Measurements on EuO (Fm-3m) find a Debye temperature of 353 K. With r2SCAN, we obtain for EuO (Fm-3m) a bulk over shear modulus of 1.60, a longitudinal sound speed of 4.71 km/s, a transverse sound speed of 2.75 km/s, a mean sound speed of 3.05 km/s, a Debye temperature of 360 K and a minimum lattice thermal conductivity of 0.89 W/(m K).

Calculations on K4Mg3Cl10 (I4/mmm) with r2SCAN+rVV10 yield a mean Bader charge (K) of 0.88 e, a mean Bader charge (Mg) of 1.74 e and a mean Bader charge (Cl) of -0.88 e.